Ag3SBr in Cmcm was studied in r²SCANh, where its formation energy from the elements equals -0.28 eV per atom.
HoTe3 (holmium tritelluride) in P2_1 was studied in r²SCAN+D4, where its mass per unit volume equals 6.61 g cm⁻³, its ΔE vs. competing phases equals 122 meV/atom and its total density of states (TDOS) at E_F equals 0.41 per eV per atom.
Ni13FeO14 in P-1 was studied in r²SCAN+U, where its modulus of rigidity equals 102 GPa and its E-modulus equals 264 GPa.
Fe2As in P-62m was studied in OFR2, where its formation energy from the elements equals -0.02 eV per atom.
Within r2SCAN meta-GGA, the La3As2S(103) surface in Immm is found to have a surface formation energy of 0.64 J/m2.
NaLi2In3Rh4F24 in R-3 was studied in r2SCAN meta-GGA, where its net magnetic moment μ equals 0.00 μB/atom.
Within DFT (PBEsol), Sr7Ru2O12 in Pbam is found to have a formation energy from the elements of -2.30 eV per atom.
Within optB86b-vdW, Ba3As2S6 in R3c is found to have a cell volume per atom of 27.4 A^3/atom.
CuPd(HCO3)(NO3)3 in P2_1 was studied in r²SCAN+U+rVV10, where its cell volume per atom equals 12.4 A^3/atom.
Within r2SCAN meta-GGA, the (201) surface of HfMo7 in C2/m is found to have a surface formation energy of 2.82 J/m2.
Within r2SCAN meta-GGA, MnRuIrSn in P42/mmc is found to have a formation energy from the elements of -0.28 eV per atom.
Within r²SCAN+rVV10, the HfZr2N3(001) surface in I4/mmm is found to have a surface formation energy of 1.88 J/m2.
CoNiPt in P2/m was studied in r2SCAN meta-GGA, where its formation energy from the elements equals -0.08 eV per atom.
Sn7Ge3O20 in Cmmm was studied in HSE06 hybrid DFT, where its calculated lowest direct bandgap equals 2.87 eV and its bandgap calculated with spin–orbit coupling (SOC) equals 2.87 eV.
Experimentally, SiC (3C, F-43m) has an electronic permittivity of 6.52 (index squared extrapolated to zero photon energy, refractive index extrapolation). Within r2SCAN meta-GGA, SiC (silicon carbide) in P-3m1 is found to have an optical dielectric constant calculated with r2SCAN of 6.83.
Within r2SCAN meta-GGA, the (110) surface of Zr4GaSi3 in Cm is found to have a surface formation energy of 1.68 J/m2.